compound & system & functional & remark & result \\
\hline
dissociation of adsorbed Ta(CO)4 to adsorbed Ta(CO)3 and CO on N-terminated ε-TaN(10-11) & - & rev-vdW-DF2 & this method puts whole depositions too far uphill & reaction energy E_rxn, non-interacting separate adsorbates -0.62 eV \\
gaseous AsO(OH)2 & name: dihydroxooxoarsenic & ωB97M-V//ωB97X-D3(BJ) & - & E(anion//anion) − E(anion//neutral) -0.72 eV \\